Simulation summary

* interface between Ba3Al and a-HfO2: DFT-r2SCAN (remark: a learned potential made the glass) work function Φ of the detached electrode 2.324 eV
* interface between crystalline NbTiC2 and a-ZrO2: DFT-r2SCAN (remark: a learned potential made the glass) work function Φ of the detached electrode 3.544 eV, unrelaxed work of adhesion 1.626 J/m^2
* interface between crystalline HfNbC2 and a-Al2O3, with 7 O/nm² at the interface: DFT-r2SCAN (remark: a learned potential made the glass) work function Φ of the detached electrode 4.940 eV
* interface between crystalline TiAlN2 and a-HfO2: DFT-r2SCAN (remark: a learned potential made the glass) work function Φ of the detached electrode 2.488 eV, unrelaxed work of adhesion 2.197 J/m^2
* interface between largely disordered Sr3Ag and a-HfO2, with 4.5 O/nm² at the interface: DFT-r2SCAN (remark: a learned potential made the glass) work function Φ of the detached electrode 2.891 eV
* interface between largely disordered Pt3Zr and a-HfSiO4, with 7 O/nm² at the interface: DFT-r2SCAN (remark: a learned potential made the glass) work function Φ of the detached electrode 5.110 eV
* interface between IrZr and a-Al2O3: DFT-r2SCAN (remark: a learned potential made the glass) work function Φ of the detached electrode 3.332 eV, unrelaxed work of adhesion 2.967 J/m^2
* interface between crystalline Os and a-ZrO2, with 4.5 O/nm² at the interface: DFT-r2SCAN (remark: a learned potential made the glass) work function Φ of the detached electrode 5.940 eV, unrelaxed work of adhesion 1.855 J/m^2
* interface between crystalline Nb3Au and a-Al2O3, with 4.5 O/nm² at the interface: DFT-r2SCAN (remark: a learned potential made the glass) work function Φ of the detached electrode 4.675 eV, unrelaxed work of adhesion 2.373 J/m^2
* interface between crystalline Zr and a-ZrO2, with 4.5 O/nm² at the interface: DFT-r2SCAN (remark: a learned potential made the glass) work function Φ of the detached electrode 3.610 eV, unrelaxed work of adhesion 3.769 J/m^2
* crystalline MoTiC2 on amorphous ZrO2 with 2 O/nm² between them: DFT-r2SCAN (remark: a learned potential made the glass) work function Φ of the detached electrode 4.800 eV, unrelaxed work of adhesion 3.535 J/m^2
* interface between crystalline TiZrN2 and a-HfO2, with 7 O/nm² at the interface: DFT-r2SCAN (remark: a learned potential made the glass) work function Φ of the detached electrode 4.785 eV
* interface between Lu3W and a-ZrO2: DFT-r2SCAN (remark: a learned potential made the glass) work function Φ of the detached electrode 3.174 eV, unrelaxed work of adhesion 4.445 J/m^2
* interface between crystalline Ta3HfC4 and a-Al2O3, with 2 O/nm² at the interface: DFT-r2SCAN (remark: a learned potential made the glass) work function Φ of the detached electrode 5.332 eV, unrelaxed work of adhesion 3.183 J/m^2
* interface between crystalline MoZrC2 and a-ZrO2, with 2 O/nm² at the interface: DFT-r2SCAN (remark: a learned potential made the glass) work function Φ of the detached electrode 4.694 eV, unrelaxed work of adhesion 3.866 J/m^2
* interface between Ga3Ni and a-HfSiO4: DFT-r2SCAN (remark: a learned potential made the glass) work function Φ of the detached electrode 4.269 eV, unrelaxed work of adhesion 0.378 J/m^2
* Tl3In on amorphous HfO2: DFT-r2SCAN (remark: a learned potential made the glass) work function Φ of the detached electrode 3.462 eV, unrelaxed work of adhesion 0.366 J/m^2
* interface between MgW and a-Al2O3: DFT-r2SCAN (remark: a learned potential made the glass) work function Φ of the detached electrode 3.434 eV, unrelaxed work of adhesion 1.738 J/m^2
* interface between crystalline HfTaN2 and a-ZrO2, with 2 O/nm² at the interface: DFT-r2SCAN (remark: a learned potential made the glass) work function Φ of the detached electrode 4.798 eV, unrelaxed work of adhesion 4.595 J/m^2
* interface between crystalline Zr3TiN4 and a-HfO2: DFT-r2SCAN (remark: a learned potential made the glass) work function Φ of the detached electrode 2.387 eV, unrelaxed work of adhesion 2.234 J/m^2
* interface between RhSr and a-ZrO2: DFT-r2SCAN (remark: a learned potential made the glass) work function Φ of the detached electrode 2.536 eV, unrelaxed work of adhesion 2.322 J/m^2
* interface between GaV and a-HfO2: DFT-r2SCAN (remark: a learned potential made the glass) work function Φ of the detached electrode 4.273 eV, unrelaxed work of adhesion 0.950 J/m^2
* Ca3Pt on amorphous HfO2: DFT-r2SCAN (remark: a learned potential made the glass) work function Φ of the detached electrode 2.778 eV
* interface between crystalline MoZrN2 and a-HfO2, with 7 O/nm² at the interface: DFT-r2SCAN (remark: a learned potential made the glass) work function Φ of the detached electrode 5.394 eV